Task: estimate the HSE12s result for a (010)-oriented orthorhombic Sc3CoCu2 surface (space group Cmmm, no. 65) (20.2 Å thick layer).
Answer: work function φ 3.66 eV

Q: What does r2SCAN+SOC give for a (100)-oriented orthorhombic SrZnGa surface (space group Imm2, no. 44) (9.2 Å thick layer)?
A: The work function φ is 3.36 eV.

Task: estimate the BEEF-vdW result for a (110)-oriented tetragonal Ru2NiGeSi2 surface (space group P4/mmm, no. 123) (4.2 Å thick layer).
Answer: work function φ 5.05 eV

Task: estimate the OFR2 result for a (10-10)-oriented hexagonal Ga3Bi surface (space group P6_3/mmc, no. 194) (17.1 Å thick layer).
Answer: work function φ 4.03 eV

Q: What does HSE06 give for a (100)-oriented tetragonal GdOs2Si2 surface (space group I4/mmm, no. 139) (8.3 Å thick layer)?
A: The work function φ is 4.54 eV.

Task: estimate the GAM result for a (11-20)-oriented rhombohedral CoPt3Ni3 surface (space group R3m, no. 160) (5.3 Å thick layer).
Answer: work function φ 4.73 eV

Task: estimate the TASK result for a (001)-oriented monoclinic Bi3Te2Se2 surface (space group C2/m, no. 12) (14.8 Å thick layer).
Answer: work function φ 3.62 eV

Q: What does PBEsol give for the (010) surface of Sc6PAs5 (space group C2/m) (17.1 Å film)?
A: The work function φ is 4.33 eV.

Q: What does r²SCAN give for a (100) film of YInGaN3 (about 11 Å thick (on the ordered crystal's own axes), with As for the outermost N)?
A: The work function φ is 5.37 eV.

Task: estimate the WC result for the (10-10) surface of HfMo2N3 (space group P6322) (4.3 Å film).
Answer: work function φ 3.35 eV

Task: estimate the r2SCAN+D3(BJ)-ATM+SOC result for a (100)-oriented tetragonal SrCu2Si2 surface (space group I4/mmm, no. 139) (6.2 Å thick layer).
Answer: work function φ 3.86 eV

Task: estimate the WC result for a (100)-oriented tetragonal AuAg2In surface (space group I-4m2, no. 119) (8.3 Å thick layer) (remark: doubtful).
Answer: work function φ 4.23 eV